First-principles data

* wurtzite gallium mononitride, Fᵢ–V_{Ga}, charge -2, Cs symmetry, local vibrational mode: the only one, mainly a stretch of N-F: r2SCAN vibrational frequency in the harmonic approximation 871 cm-1, harmonic LVM frequency for ¹⁵N instead of ¹⁴N at one nitrogen located 1.46 Å from the defect fluorine 856 cm-1
* a free-standing (011) film of 4 cation layers cut from polar orthorhombic (Pmn21) HfO2, indexed on a 3.4 × 5.1 × 3.8 Å cell, bare, faces named by its polarization as cut: HSE06 on r2SCAN+rVV10 geometries (remark: not checked against measurements) bulk energy of the parent phase with respect to monoclinic P21/c bulk 135.6 meV per cation
* the gas-phase dissociative electron attachment e⁻ + Ge(OMe)3 → Ge(OMe)2⁻ + OCH3: B2GP-PLYP-D3(BJ)//ωB97X-D3(BJ) (remark: not checked against measurements) minimum energy thermochemically required for the reaction at 0 K 1.35 eV
* initially bare W(110), then modified (added Cl: 7.1 per nm²), recoil ejection of Cl from the surface, kick along the outward normal to the Cl atom, which has 3 Cl-W bonds to the surface and is outermost, 0.85 nm² cell at 0 K: RPBE on r2SCAN geometries (remark: the same calculation in r2SCAN missed its lab check on differences between elements' cohesive energies) unrelaxed binding energy of Cl (cost of removal as a neutral atom, all atoms fixed) 3.48 eV
* silicon (100)-(2×1) with a single chlorine on each dimer atom, etch step (*Si)SiCl3 → *SiCl + SiCl2(g) (SiCl2 leaving; once the site has reacted with 2 Cl2), 1.18 nm^2 surface supercell: HSE06-D3(BJ)//r2SCAN+rVV10 (remark: not checked against measurements; includes the strain of a crowded layer) reaction energy excluding product desorption 0.62 eV
* CH₂NH₂* → CH₂NH* + H* on Co/Si-terminated CoSi₂(110): optB88-vdW//rev-vdW-DF2 (remark: not checked against measurements) Δ_rE for separately adsorbed species -0.02 eV
* sapphire (aluminium oxide), point defect Hf_{Al}, q = 0, S = 1/2, approximately C3 symmetry: PBEsol on HSE06 geometries total spin population on the Al atoms 0.10 electrons, total spin population on the Hf atoms 0.51 electrons, total spin population on the O atoms 0.39 electrons
* HF₂⁻-induced rupture of the Si–H bond of Si(OH)₃-H in aqueous media, associative attack at 1 molar etchant, with 3 more water molecules included explicitly: PBE0-D3(BJ)/SMD//B3LYP-D4 (remark: this method missed its lab check) Gibbs free energy of the reactant complex relative to the separated reactants at 25 °C 1.4 kJ mol⁻¹, G(TS1) − G(separated reactants) for Si–F bond formation with H transfer at 25 °C 45.1 kJ mol⁻¹, relative Gibbs energy of the intermediate adduct (25 °C, separated reactants taken as zero) 25.7 kJ mol⁻¹, free energy of the second transition state (Si–H bond breaking and hydrogen transfer) with respect to the isolated reactants at 25 °C 54.3 kJ mol⁻¹, Gibbs energy ΔG of the post-reactive complex relative to the reactants at infinite separation (25 °C) -83.4 kJ mol⁻¹
* surface reaction AlH(acac)(ads) → AlH(ads) + acac(ads) on Al/Co-terminated CoAl(110), acac: acetylacetonate: harmonic transition-state theory on RPBE//rev-vdW-DF2 (remark: a much lower path may exist; an earlier saddle may be higher) lg(k_fwd/s⁻¹) at 200 °C -18.7, lg(k_fwd/s⁻¹) at 300 °C -13.3, lg(k_fwd/s⁻¹) at 400 °C -9.6, log10 k_b (s⁻¹ per site, unit coverages) at 300 °C 6.0
* hcp Ru(0001) / 7 atomic planes of N-terminated rock-salt TiN(111) / CsCl-type RuAl(110) junction, layers given from bottom to top, coincidence supercell of 12:10:6 surface cells, strain ≤ 3.8%, close-packed directions rotated by 27° then 21° from one crystal to the next: PBEsol (remark: the same calculation in r2SCAN missed its lab check; an idealized interface) work of adhesion W_ad between the bottom Ru layer and the TiN 3.37 J m-2, adhesion work between TiN and the top RuAl 3.33 J m-2
* gaseous MoMe2, name: dimethylmolybdenum: ωB97X-D3(BJ) charge on the Mo atom from Hirshfeld population analysis (HPA) 0.44 e, Hirshfeld group charge of each methyl ligand -0.22 e, Hirshfeld spin population on the Mo atom 3.82, Hirshfeld spin population per CH3 ligand 0.09
* bare Cu(111), surface Cu atom (bonded to 9 Cu, and to Se of the adsorbate; 0.1 Å above the adsorbate-free surface's top heavy atom) beside intact adsorbed H2Se, coverage 1.14 per nm²: r2SCAN+rVV10 minimum Cu–Cu bond length 2.54 angstrom, Cu-Cu bond length (max) 2.56 angstrom, Cu–Se bond length to the adsorbate 2.48 angstrom